* tetragonal NbPt6Sn (P4/mmm): TM density of states N(E) averaged over approximately EF ± 0.2 eV 0.641 states/eV per atom
* tetragonal Nb5W (P4/mmm): r2SCAN density of states N(E) averaged over approximately EF ± 0.2 eV 1.176 states/eV per atom
* MgTaRu2 (P4/mmm): optPBE-vdW density of states N(E) averaged over approximately EF ± 0.2 eV 0.559 states/eV per atom, avg. Fermi velocity vF 4.673 10⁵ m/s
* tetragonal CuNiO2 (I4122): PBEsol density of states N(E) averaged over approximately EF ± 0.2 eV 0.670 states/eV per atom
* TaNb2WC4 (R3m): r2SCAN density of states N(E) averaged over approximately EF ± 0.2 eV 0.338 states/eV per atom, Voigt–Reuss–Hill shear modulus 213.4 GPa, Hill Young's modulus EH 527.8 GPa, second-order elastic constant C11 604.0 GPa, second-order elastic constant C12 178.9 GPa, second-order elastic constant C13 216.6 GPa
* monoclinic K2Na2CuPdS4 (Cm): r2SCAN density of states N(E) averaged over approximately EF ± 0.2 eV 0.269 states/eV per atom
* trigonal Nb2C (diniobium carbide) (P-3m1): LDA density of states N(E) averaged over approximately EF ± 0.2 eV 0.490 states/eV per atom, avg. Fermi velocity vF 2.898 10⁵ m/s
* orthorhombic Ru2Co3Rh (Pmm2): r2SCAN density of states N(E) averaged over approximately EF ± 0.2 eV 0.914 states/eV per atom, largest local spin magnetic moment μ_spin 2.060 Bohr magnetons
* cubic TiCo (Pm-3m): r2SCAN density of states N(E) averaged over approximately EF ± 0.2 eV 0.584 states/eV per atom, avg. Fermi velocity vF 4.312 10⁵ m/s, electron spin polarization in an energy window around EF 68.14 %, largest local spin magnetic moment μ_spin 1.400 Bohr magnetons
* tetragonal VNi5Cu2 (I4/mmm), +2.4% biaxial strain parallel to (001), zero out-of-plane strain: LDA density of states N(E) averaged over approximately EF ± 0.2 eV 0.733 states/eV per atom
* orthorhombic NaCa2Ga4 (Immm), (100) biaxial strain, ε = -2.25%: PBEsol density of states N(E) averaged over approximately EF ± 0.2 eV 0.463 states/eV per atom, mean in-plane stress (negative in compression) -1.895 GPa
* tetragonal YPdAl5 (P4/mmm), +1% uniaxial deformation along [100], cell otherwise fixed: r2SCAN+D3(BJ)-ATM density of states N(E) averaged over approximately EF ± 0.2 eV 0.286 states/eV per atom, energy relative to the unstrained structure 1.162 meV per atom, uniaxial stress (tension positive) 2.049 GPa
* orthorhombic TaNbB3 (Amm2), [010] axis strained uniaxially by +0.5%: TM density of states N(E) averaged over approximately EF ± 0.2 eV 0.265 states/eV per atom
* tetragonal MnCo5Sb (P4/mmm): LDA density of states N(E) averaged over approximately EF ± 0.2 eV 1.201 states/eV per atom, electron spin polarization in an energy window around EF 11.43 %, largest local spin magnetic moment μ_spin 0.553 Bohr magnetons, magnetocrystalline anisotropy K per atom (K > 0 for an easy axis) 0.002 meV per atom, MAE per unit volume (positive for easy-axis anisotropy) 0.027 MJ/m³, orbital moment of the most magnetic element 0.009 Bohr magnetons
* monoclinic CoPd2NiSi4 (Pm): LAK density of states N(E) averaged over approximately EF ± 0.2 eV 0.249 states/eV per atom
* TiAl3-type Pd3In (I4/mmm), +3.6% shear strain between [100] and [001]: PBEsol density of states N(E) averaged over approximately EF ± 0.2 eV 0.440 states/eV per atom, avg. Fermi velocity vF 5.908 10⁵ m/s, energy relative to the unstrained structure 5.687 meV per atom, shear stress τ 3.199 GPa